Q: What does rSCAN give for neutral V_Al (site 3 of 3) in ordered Ga₀.₅Al₁.₅O₃ (Cm, monoclinic) (30-atom supercell, referenced to the pure elements) (remark: doubtful: it includes the strain energy of another functional's geometry)?
A: The formation energy is 13.40 eV.

Q: What does LDA give for the (100) face of Al₈Co₃ (C2/m, monoclinic) (8.0 Å slab)?
A: The electronic DOS in a window of about ±0.2 eV centered on the Fermi energy is 0.436 states/eV per atom.